First-principles data

Calculations on CaCuSF [#129] with HSE06 yield a formation energy of -2.22 eV per atom.
Calculations on CsAlI4 [P21/c] with HSE06 yield a magnetic moment of 0.00 μB per atom.
Calculations on Ga₂GeSe [#122] with HSE06 yield a calculated least direct gap of 1.20 eV.
Calculations on CaCuAs [#194] with PBE yield a formation energy of -0.82 eV per atom.
Calculations on RbRhSnBr₆ [#146] with vdW-DF-cx yield a density of 4.93 g/cm³.
Calculations on SrGdRu₄P₄ [#123] with r2SCAN yield a bulk modulus of 111 GPa.
With r2SCAN, we obtain for NpVB₄ [#65] (non-spin-polarized) a density of 9.46 g/cm³, a cohesive energy of 6.14 eV/atom and a states at Fermi level of 1.324 per eV per atom.
With PBEsol, at 300 K with vibrations, we obtain for MgPtO₃ [#148] a volume at 300 K with vibrations by PBEsol of 10.86 Å³ per atom.
Calculations on Ho3Mg3RhGa2H [Amm2] with r2SCAN (remark: 4f moments left out) yield a magnetic moment of 0.00 μB per atom.
Calculations on KCrF₄ [#189] with r2SCAN yield a magnetic moment of 0.00 μB per atom.
Calculations on CaFeB [#129] with r2SCAN+rVV10 yield a density of 3.36 g/cm³, an energy above competing phases of 90 meV/atom, a cohesive energy of 4.62 eV/atom and a states at Fermi level of 0.56 per eV per atom.
With r2SCAN, we obtain for Be₃RhN₃ [#194] a volume of 7.8 Å³ per atom.